Computed values

| Compound | Symmetry | System | Theory | Result |
|---|---|---|---|---|
| YNb2Pd9 | I4/mmm, tetragonal | Zn_Pd (site 1 of 4), substitution level 1/18 | r2SCAN | D(E) averaged from about 0.4 eV below to about 0.4 eV above EF 0.428 states/eV per atom |
| CaMnRuSi2 | I-4m2, tetragonal | Al_Si, substitution level 1/10 | PBEsol | D(E) averaged from about 0.4 eV below to about 0.4 eV above EF 0.557 states/eV per atom; near-EF spin polarization -9.51 %; total magnetization of the cell 11.8 μB; largest local spin magnetic moment μ_spin 2.491 μB |
| ZrPd14Sn | P4/mmm, tetragonal | neutral O_i, 32-atom supercell | r2SCAN | D(E) averaged from about 0.4 eV below to about 0.4 eV above EF 0.874 states/eV per atom |
| Ti3Pd4 | R-3, rhombohedral | - | vdW-DF3-opt1 | D(E) averaged from about 0.4 eV below to about 0.4 eV above EF 1.100 states/eV per atom |